According to PBEsol, with HSE06's band energies, αII-vanadyl phosphate (carriers: holes) has a HSE06 valence-band density-of-states mass of 18.22 mₑ.